Computed values

Task: estimate the ωB97M-V//ωB97X-D3(BJ) result for gaseous CH2CCFCF2 (remark: not checked against measurements).
Answer: adiabatic ionization potential 7.42 eV

Q: What does CCSD(T)//ωB97X-D3(BJ) give for gaseous MnF4 (name: manganese tetrafluoride) (remark: not checked against measurements; a large triples correction)?
A: The adiabatic ionization potential is 11.94 eV, the vertical electron affinity EA_v is 4.04 eV and the EA_adiab is 5.24 eV.